{"formula": "CoNiSi4", "sg": "P4/mmm", "xc": "PBEsol", "remark": "doubtful: it includes the strain energy of another functional's geometry", "energy relative to the R-3m order [meV/atom]": -3.361}
{"formula": "HfSe4Sn", "sg": "P2/m", "xc": "PBEsol", "density of states within about 0.2 eV of the Fermi level [states/eV per atom]": 0.230}
{"formula": "Ni3Pb4Pt", "sg": "R3m", "xc": "LDA (VWN)", "density of states within about 0.2 eV of the Fermi level [states/eV per atom]": 0.535}
{"formula": "Al2As2InP", "sg": "P3m1", "xc": "r²SCAN", "bulk modulus [GPa]": 73}
{"formula": "Al3InN4", "sg": "P3m1", "xc": "PBEsol", "theoretical band gap [eV]": 1.38}
{"formula": "Al2BGaP4", "sg": "Pm", "case": "+1% biaxial strain parallel to (001)", "xc": "PBE", "volume [Å³ per atom]": 18.6}
{"formula": "S3SeZn4", "sg": "P-43m", "xc": "SCAN", "mean electron mass [electron masses]": 0.18}
{"formula": "GaInN2", "sg": "P3m1", "xc": "PBE+D4", "bulk modulus [GPa]": 147}